First-principles data

| Crystal | Space group | System | Method | Remark | Surface energy [J m-2] |
|---|---|---|---|---|---|
| Mo<sub>2</sub>ZrN<sub>4</sub>(31-1) slab | Cc | - | r²SCAN | may be polar | 2.56 |
| Zn<sub>4</sub>Sb<sub>2</sub>Te<sub>3</sub>(100) slab | P222<sub>1</sub> | - | r2SCAN+rVV10 | - | 0.49 |
| BeCdSe<sub>2</sub>(102) slab | I-42d | - | r²SCAN | - | 0.42 |
| WTe3O9 | P31c | (10-10) surface | r2SCAN+rVV10 | - | 0.60 |
| Ag6TeO12 | R-3 | (2-1-13) surface | r²SCAN | may be polar | 0.52 |
| AuMgSb(100) slab | I-4c2 | - | r2SCAN+rVV10 | - | 0.74 |
| AlZnNi<sub>3</sub>Ge<sub>5</sub>(110) slab | Immm | without spin polarization | r²SCAN | - | 0.97 |
| Zn<sub>3</sub>Te<sub>2</sub>S(010) slab | Cmc2<sub>1</sub> | - | r²SCAN | - | 0.32 |
| Ti<sub>3</sub>Lu<sub>4</sub>O<sub>12</sub>(01-2) slab | P1 | - | r²SCAN | - | 0.98 |
| Bi<sub>2</sub>SnCuCo<sub>3</sub>Zr<sub>3</sub>(103) slab | Imm2 | without spin polarization | r2SCAN+rVV10 | may be polar | 1.85 |
| AlNaKCsH<sub>2</sub>F<sub>4</sub>(101) slab | I-4m2 | - | r2SCAN+rVV10 | - | 0.51 |
| scandium niobate (ScNbO<sub>4</sub>) | I-4m2 | (101) facet | r²SCAN | - | 0.84 |
| indium monoxide (InO) | Pbca | (021) facet | r²SCAN | - | 0.93 |
| ZnSi2As2Te2 | P-421m | (201) surface | r²SCAN | perhaps lowered by a distortion | 0.51 |
| beta-lead dioxide(101) slab | - | - | r²SCAN | - | 0.98 |
| Al<sub>2</sub>BeSiN<sub>4</sub>(102) slab | I-42m | - | r²SCAN | - | 2.59 |
| V<sub>2</sub>NbCu<sub>7</sub>Li<sub>2</sub>Te<sub>12</sub>(001) slab | Cmm2 | - | r²SCAN | - | 0.05 |
| Al<sub>3</sub>SbTe<sub>3</sub>(122) slab | Amm2 | - | r2SCAN+rVV10 | - | 0.47 |
| FeCo3 | Fm-3m | (331) surface | r²SCAN | - | 2.62 |
| Cu<sub>6</sub>NaKS<sub>4</sub>(11-4) slab | C2/m | - | r2SCAN+rVV10 | - | 0.59 |
| Cu<sub>4</sub>HfSc(110) slab | P4/mmm | - | GGA-PBEsol | - | 1.62 |
| ZnCdSb<sub>3</sub>As(110) slab | P4<sub>1</sub> | - | r²SCAN | - | 0.47 |
| Cr<sub>2</sub>Zr(301) slab | I4<sub>1</sub>/amd | - | r²SCAN | - | 2.09 |
| NbSc<sub>2</sub>C<sub>3</sub>(121) slab | Immm | - | r²SCAN | - | 1.68 |